We ran MACE-MPA-0 (machine-learned potential) on ZrSe2 (Pa-3) (remark: doubtful: it includes the strain energy of another functional's geometry) and found that its relative total energy (P42/nmc phase taken as zero) is 26.62 meV per atom.